Calculated properties

## H/Si(111) (H-capped everywhere but the reacting site), band of the umbrella of GeH3 bonded to Si (one mode per cell) at the reacting site after the step GeH4(g) → GeH3* + H* (at two neighbouring top atoms (bare Si and bare Si)), cell covering 1.2 square nanometres
DFT (PBEsol) results
remark: the product may have lower forms
harmonic normal-mode frequency: 734 1/cm

## OH-terminated α-cristobalite SiO2(101) with 4.9 single Si-OH groups per nm², band of the bend of OH bonded to Si (the 2nd highest in wavenumber of 3 such; one mode per cell) at the reacting site after the step O-H* + SiMe2(NMe2)2 → O-SiMe2(NMe2)* + HNMe2, cell covering 1.6 square nanometres
r²SCAN+rVV10 results
remark: such values missed their lab check in r2SCAN+rVV10; the product may have lower forms
harmonic normal-mode frequency: 1045 1/cm
ω_harm (D in place of H): 794 1/cm